crystal; space group; theory; volume [Å³ per atom]
AgPt4; R-3m; optB86b-vdW; 15.6